Relaxed structures from a DFT study of Al on Hf's site next to W on Hf's site in HfZrO4 (Pc); polar orthorhombic phase, Hf and Zr in alternate (001) planes

They can include metastable forms, forms that only their symmetry keeps from distorting, and reference structures, such as a clean host or a free molecule. Many lattices were held, and may come from another functional. Learned potentials proposed many of the starting structures, and made any amorphous part.

A supercell with the defect (1 Al, 22 Hf, 96 O, 1 W and 24 Zr atoms, charge -1, net moment 2 μB), relaxed in HSE06:
144
Lattice="-5.2731 -10.1022 5.0861 -5.25 5.0511 -10.1482 5.2808 -5.0511 -10.1641" pbc="T T T"
Zr -0.114 -1.105 -17.863
O -1.38 0.189 -16.559
O -1.405 -4.871 -16.486
O -0.715 -2.198 -16.024
Hf -2.417 -1.168 -15.258
Hf -2.439 -6.225 -15.213
Hf 0.185 -3.85 -15.242
Al -4.898 -8.785 -15.086
O -3.797 -5.216 -13.95
O -1.169 -4.864 -13.962
O -3.799 -0.181 -13.974
O -1.171 0.174 -14.003
O 0.705 -2.855 -13.454
O -1.913 -2.18 -13.462
O -4.545 -7.911 -13.444
O -1.91 -7.224 -13.42
O -4.544 -2.866 -13.426
Zr -2.76 -8.909 -12.676
Zr -5.384 -6.252 -12.668
Zr -0.138 -6.233 -12.68
Zr -2.767 -3.852 -12.682
Zr 2.483 -3.888 -12.688
Zr -0.139 -1.179 -12.696
Zr -2.794 1.193 -12.699
O 3.662 -5.09 -11.562
O -4.035 -10.282 -11.419
O -1.403 -9.927 -11.392
O -4.039 -5.225 -11.393
O 1.17 -5.231 -11.4
O -1.424 -4.87 -11.402
O -4.042 -0.161 -11.409
O -1.416 0.186 -11.429
O -3.355 -7.893 -10.884
O -0.733 -7.259 -10.871
O -5.968 -7.245 -10.852
O 1.899 -2.862 -10.888
O -3.356 -2.837 -10.884
O -5.98 -2.201 -10.852
O -0.727 -2.204 -10.903
O -3.383 2.255 -10.916
Hf 0.175 -3.881 -10.156
Hf -2.445 -1.169 -10.156
Hf -2.427 -11.287 -10.132
Hf -5.062 -8.923 -10.149
Hf 0.195 -8.916 -10.122
Hf -2.445 -6.229 -10.138
W 2.846 -6.197 -10.139
Hf -5.086 -3.88 -10.13
Hf -5.089 1.185 -10.143
O 4.14 -4.791 -9.063
O -3.806 -10.273 -8.893
O -1.167 -9.95 -8.855
O 1.449 -5.256 -8.91
O -3.812 -5.226 -8.869
O -6.443 -4.881 -8.864
O -1.185 -4.88 -8.879
O -3.812 -0.163 -8.887
O -6.443 0.188 -8.869
O -1.178 0.176 -8.905
O -1.917 -7.251 -8.353
O 3.359 -7.187 -8.434
O 0.719 -2.881 -8.371
O -1.914 -2.188 -8.374
O -4.539 2.222 -8.38
O -1.917 -12.295 -8.34
O -4.543 -7.925 -8.344
O 0.714 -7.926 -8.323
O -7.177 -7.242 -8.347
O -4.55 -2.861 -8.347
O -7.198 -2.183 -8.315
Zr 2.5 -3.877 -7.663
Zr -2.766 -8.939 -7.59
Zr 2.493 -8.897 -7.617
Zr -5.421 -6.247 -7.59
Zr -0.149 -6.24 -7.602
Zr -2.782 -3.859 -7.597
Zr -5.421 -1.189 -7.592
Zr -0.141 -1.191 -7.627
Zr -2.784 1.196 -7.605
Zr -0.144 -11.351 -7.543
Zr -8.103 -3.857 -7.533
O -1.407 0.174 -6.357
O -4.05 -10.282 -6.34
O 1.224 -10.275 -6.323
O -1.408 -9.987 -6.302
O -4.058 -5.226 -6.312
O 1.228 -5.225 -6.349
O -9.458 -5.093 -6.254
O -6.719 -4.889 -6.31
O -1.419 -4.88 -6.325
O -4.056 -0.162 -6.336
O -0.69 -12.457 -5.761
O -3.346 -7.903 -5.797
O 1.913 -7.894 -5.811
O -5.996 -7.254 -5.786
O -0.727 -7.27 -5.806
O 1.926 -2.859 -5.813
O -3.364 -2.837 -5.812
O -5.991 -2.207 -5.788
O -0.721 -2.211 -5.842
O -3.345 2.197 -5.795
O -8.642 -2.836 -5.733
Hf -5.075 -8.926 -5.075
Hf 0.186 -8.927 -5.062
Hf 0.19 -3.86 -5.067
Hf -2.439 -1.173 -5.073
Hf -2.404 -11.356 -5.05
Hf -7.748 -6.209 -5.042
Hf -2.448 -6.224 -5.05
Hf -5.078 -3.868 -5.046
O -3.812 -10.295 -3.82
O -1.169 -9.939 -3.798
O -9.073 -5.171 -3.8
O -3.806 -5.214 -3.782
O -6.442 -4.871 -3.788
O -1.172 -4.896 -3.807
O -3.825 -0.184 -3.813
O -1.177 0.184 -3.841
O -4.557 -7.921 -3.276
O -1.92 -7.251 -3.276
O -7.196 -7.222 -3.269
O -4.559 -2.862 -3.266
O 0.701 -2.862 -3.287
O -1.913 -2.218 -3.344
O -1.937 -12.259 -3.228
Zr -2.78 -8.936 -2.537
Zr -5.407 -6.234 -2.513
Zr -0.156 -6.241 -2.522
Zr -2.775 -3.821 -2.486
Zr -0.171 -1.147 -2.48
O -4.048 -10.291 -1.248
O -1.423 -9.919 -1.241
O -4.06 -5.218 -1.224
O -1.431 -4.894 -1.245
O -3.359 -7.898 -0.741
O -5.994 -7.266 -0.728
O -3.383 -2.824 -0.694
O -0.782 -2.246 -0.741
Hf -2.457 -11.282 0.019
Hf -5.082 -8.932 0.004
Hf -2.471 -6.239 0.029
O -3.825 -10.284 1.304
O -3.81 -5.216 1.296
O -4.554 -7.901 1.764
